1. BN [F-43m], interstitial Ni, neutral: PBEsol separation between nickel and its 4th closest neighboring boron atom 1.96 Å
2. Pca2_1 Hf0.5Zr0.5O2 (100) slab in vacuum (6 cation layers), polar c axis, alternating Hf and Zr planes, under -3% biaxial strain, clean surfaces: r²SCAN+rVV10 (remark: not checked against measurements) ⟨q_Bader⟩ of cations in cation layer 1 (numbered from the surface that P points to) 2.58 e, ⟨q_Bader⟩ of cations in cation layer 2 (numbered from the surface that P points to) 2.65 e, ⟨q_Bader⟩ of cations in cation layer 3 (numbered from the surface that P points to) 2.66 e, ⟨q_Bader⟩ of cations in cation layer 4 (numbered from the surface that P points to) 2.66 e, ⟨q_Bader⟩ of cations in cation layer 5 (numbered from the surface that P points to) 2.65 e, ⟨q_Bader⟩ of cations in cation layer 6 (numbered from the surface that P points to) 2.58 e